First-principles data

1. sodium thiophosphate (Na3PS4), film with its surfaces parallel to the (001) planes, thickness ≈ 14 Å, indices referred to the ordered cell, Te substituted for the outermost S: GGA-PBEsol ionization energy 5.6 eV
2. InScAlGaO6 (R3): SevenNet-0 (machine-learned potential) shear modulus (Hill average) 73.98 GPa, Young's modulus (Hill average) 195.7 GPa, elastic constant C11 304.5 GPa, elastic constant C12 149.9 GPa, elastic constant C13 117.9 GPa, elastic constant C33 279.3 GPa
3. yttrium niobate (YNbO4) (No. 13), (001) facet, slab thickness = 13.1 Å: GGA-PBE electron affinity 3.6 eV
4. fluorite CdF2 (Fm-3m), (111) surface, 15.6 Å film: rVV10 ionization energy 8.3 eV; vs experiment: CdF2 (Fm-3m): ionisation energy 11.7 eV (photoemission threshold, Ar-sputtered and annealed surface, UPS)
5. ordered Ba0.2Sr0.8O (No. 71), neutral oxygen vacancy (site 2 of 3), 30-atom host supercell: PBEsol+D3(BJ) (remark: doubtful: a missing or small moment may come from starting with too little spin, or none) net spin moment of the cell 0.000 μB, largest spin moment on one atom 0.000 μB
6. Cs2SnGeBrCl5 (Pmmm): PBE+D3 hole mass (harmonic mean over directions) 0.092 m_e
7. Ga5AlP6 (Cm), (010) surface, 11.5 Å film: HSE06@PBE calculated smallest direct gap 2.411 eV
8. CoNiSi2 (No. 47), platinum atom occupying a cobalt lattice site, -3.6% (100) epitaxial strain, dopant fraction 1/8: PET-OMat-S (machine-learned potential) substitution energy 0.9 eV